DFT results

We ran r2SCAN+D3(BJ) on rhombohedral Sb8Se9 (No. 166) (+2% biaxial strain parallel to (0001)) and found that its energy relative to the unstrained cell is 5.690 meV/atom and its mean in-plane stress, positive in tension is 1.640 GPa.